Computed values

tetragonal Pd-Zn-Al compound Pd$_2$ZnAl$_4$ (space group P4/mmm, tetragonal) by DFT (r2SCAN) → zz component of the Zn electric-field-gradient tensor in its principal axis system 3.02 ×10²¹ V/m², η$_Q$(Zn) 0.00, abs(C$_Q$) for Zn 8.91 MHz, highest Zn NQR frequency 2.67 MHz, zz component of the Al electric-field-gradient tensor in its principal axis system -1.19 ×10²¹ V/m², η$_Q$(Al) 0.94
trigonal rubidium strontium lead fluoride Rb$_3$SrPb$_2$F$_9$ (space group P$\bar{3}$m1, trigonal) by r2SCAN shifted to the HSE06 gap + spin-orbit coupling → RI at 589 nm (polarization ⊥ c) 1.59, refractive index along the c axis at 589 nm 1.60